First-principles data

SevenNet-l3i5 (machine-learned potential) predicts that the (101̄0) face of L11 NiCu (t_film = 4.3 Å) has a surface energy of 1.8 J/m².

PBE gives the (100) face of LaNi₂SnSi (lanthanum nickel tin silicide) [No. 107] (t_film = 4.3 Å) a surface energy of 1.1 J/m².

MACE-MPA-0 (machine-learned potential) gives the (100) face of MoFeP (molybdenum iron phosphide) [No. 62] (t_film = 5.9 Å) a surface energy of 2.8 J/m².

PBEsol predicts that the (010) face of ordered Sn₀.₅Ge₀.₅O₂ [No. 65] (t_film = 9.8 Å) has a surface energy of 1.2 J/m².

PBEsol gives the (100) surface of PtNi3Al4 [Cmmm] (5.8 Å film) a surface energy of 2.3 J/m².

PBEsol gives the (100) surface of rutile-type ZrO2 [P42/mnm] (4.9 Å film) a surface energy of 1.2 J/m². As measured, ZrO2 (amorphous) has a mean surface energy of 0.7 J/m² (surface enthalpy, derived from experimental data).

PW91 gives the (110) face of B1 HfN (t_film = 9.6 Å) (remark: doubtful: it includes the strain energy of another functional's geometry) a surface energy of 2.6 J/m².

LDA gives the (010) face of orthorhombic NiGe (t_film = 7.0 Å) a surface energy of 1.9 J/m².

PBEsol predicts that the (111) face of α-Li₂O (t_film = 5.3 Å) (remark: doubtful: it includes the strain energy of another functional's geometry) has a surface energy of 0.6 J/m².

PET-OMat-S (machine-learned potential) predicts that the (112̄0) face of PbSnSSe [No. 160] (t_film = 6.4 Å) has a surface energy of 0.4 J/m².

r2SCAN predicts that the (112̄0) face of Al₂NP [No. 160] (t_film = 10.3 Å) (remark: doubtful: it includes the strain energy of another functional's geometry) has a surface energy of 0.4 J/m².

PBE predicts that the (112̄0) face of TaC (tantalum carbide) [No. 194] (t_film = 7.4 Å) has a surface energy of 2.4 J/m². Experimentally, TaC (phase not stated) has a mean surface energy of 1.29 J/m² (1373 K).

r2SCAN+rVV10 gives the (010) face of BaAg₂SnS₄ (barium silver tin sulfide) [No. 23] (t_film = 10.7 Å) (remark: doubtful: it includes the strain energy of another functional's geometry) a surface energy of 0.4 J/m².

PET-OMat-S (machine-learned potential) gives the (001) face of CoNiAs₂ (cobalt nickel arsenide) [No. 58] (t_film = 5.4 Å) a surface energy of 1.1 J/m².

PET-MAD-S 1.6 (machine-learned potential) predicts that the (010) face of ordered W₀.₆Mo₀.₄ [No. 69] (t_film = 6.7 Å) has a surface energy of 3.3 J/m².

PBE gives the (112̄0) face of ordered AlP₀.₆As₀.₄ [No. 160] (t_film = 3.9 Å) (remark: doubtful: it includes the strain energy of another functional's geometry) a surface energy of 0.6 J/m².

PBEsol gives the (010) surface of In2AlAs2Sb [Imm2] (8.7 Å film) a surface energy of 0.6 J/m².

PET-OMAD-S (machine-learned potential) predicts that the (110) surface of InAlN2 [I-42d] (8.3 Å film) has a surface energy of 1.9 J/m².

r2SCAN gives the (11-20) surface of PbHCl [P63/mmc] (3.9 Å film) (remark: doubtful: it includes the strain energy of another functional's geometry) a surface energy of 0.1 J/m².

PET-OMat-S (machine-learned potential) predicts that the (110) face of CoNiSi₂ (cobalt nickel silicide) [No. 25] (t_film = 8.7 Å) has a surface energy of 1.2 J/m².

PBEsol+D3(BJ) predicts that the (112̄0) face of wurtzite CdSe [No. 186] (t_film = 6.4 Å) (remark: doubtful: it includes the strain energy of another functional's geometry) has a surface energy of 0.6 J/m².

PBE predicts that the (001) face of Co-Al compound Co₃Al₄ [No. 12] (t_film = 13.5 Å) (remark: doubtful: it includes the strain energy of another functional's geometry) has a surface energy of 1.8 J/m².

PET-OMat-S (machine-learned potential) gives the (010) surface of YSc2InAlN5 [Imm2] (9.2 Å film) a surface energy of 0.8 J/m².

LDA gives the (100) face of ordered Hf₀.₅Ti₀.₅O₂ [No. 113] (t_film = 9.3 Å) a surface energy of 1.3 J/m².

LDA predicts that the (010) surface of AgCuS [Cmcm] (13.4 Å film) has a surface energy of 0.6 J/m².

PET-OMat-S (machine-learned potential) gives the (112̄0) face of Ni-Zn-Sn compound NiZnSn₂ [No. 164] (t_film = 4.2 Å) a surface energy of 0.7 J/m².

MEAM (force field) gives the (110) surface of rock-salt TiC [Fm-3m] (12.3 Å film) a surface energy of 3.7 J/m². In experiments on TiC (Fm-3m), the mean surface energy is 1.19 J/m² (face).

PBE predicts that the (100) surface of Cd5Se4Te [I-4m2] (6.7 Å film) has a surface energy of 0.3 J/m².

PBE predicts that the (100) face of TiNiSi (titanium nickel silicide) [No. 129] (t_film = 7.2 Å) has a surface energy of 2.4 J/m².

r2SCAN gives the (101̄0) face of Co-Cu-Sn compound CoCuSn₂ [No. 164] (t_film = 10.3 Å) (remark: doubtful: it includes the strain energy of another functional's geometry) a surface energy of 1.2 J/m².

LDA gives the (112̄0) face of AlB₃P₂As₂ [No. 160] (t_film = 8.5 Å) a surface energy of 1.3 J/m².

PET-MAD-S 1.6 (machine-learned potential) predicts that the (010) face of ordered Zr₀.₅Ti₀.₅Si₀.₅Ge₀.₅ [No. 11] (t_film = 3.7 Å) has a surface energy of 1.7 J/m².